LDA gives Cs_{Ba} (12-fold site) in Ta2Ba2O7 in Cmcm, orthorhombic (1 in 8) (remark: doubtful: the moment doesn't fit the electron count, so bands are partly filled on this k-mesh) a net spin moment of the cell of 0.855 μB and a largest spin moment on one atom of 0.054 μB. AM05 predicts that Sn_{Al} in AlCuPt2 in I4/mmm, tetragonal (1 in 8) (remark: doubtful: it includes the strain energy of another functional's geometry) has a substitution energy of 1.5 eV. MACE-MPA-0 (machine-learned potential) gives CoRuScP2 in I-4m2, tetragonal a shear modulus (Hill average) of 66.15 GPa, a Young's modulus (Hill average) of 175.3 GPa, an elastic constant C11 of 265.1 GPa, an elastic constant C12 of 116.7 GPa, an elastic constant C13 of 117.7 GPa and an elastic constant C33 of 266.8 GPa. r²SCAN predicts that In_{i}[0] in In3RhCa2 in P63/mmc, hexagonal (36-atom cell, from the pure elements) (remark: doubtful: a label or description may not fit the structure that was computed) has a formation energy of 1.7 eV. r2SCAN+rVV10 gives L12 Cu3Ag a density of states within about 0.2 eV of the Fermi level of 0.297 states/eV per atom. GGA-PBEsol predicts that the (10-10) surface of Hf3Ir2RhAl3 in P-62m (18.6 Å film) has a surface energy of 2.4 J/m². GGA-PBEsol gives a neutral Sn vacancy in Ag2SnSb in P21/m (32-atom cell) a density of states within about 0.4 eV of the Fermi level of 0.379 states/eV per atom. GGA-PBEsol gives the (1 1 0) face of Mn3CrV4 in P4/mmm, tetragonal (6.0 Å film) (remark: doubtful) a surface energy of 3.5 J/m². r²SCAN gives Pt substituting for Pd in Heusler ScPd2In in Fm-3m (1 in 16) a density of states within about 0.4 eV of the Fermi level of 0.487 states/eV per atom. r2SCAN+D3(BJ) predicts that a 2D slab of GaSF in R3m, rhombohedral (1 layer) (remark: doubtful) has an ionization potential of 7.4 eV. GGA-PBEsol predicts that Zr substituting for Ti in WTiC2 in Pmm2 (1 in 8) has a substitution energy of 0.3 eV. r²SCAN predicts that Zn substituting for Sn in Ba5In2Sn in Fmmm (1 in 4) has a lattice constant a of 12.64 Å, a lattice constant b of 12.86 Å, a lattice constant c of 17.50 Å, a mean distance from the doped site to its 8 nearest neighbours of 3.777 Å and a change in volume per atom of -0.064 %.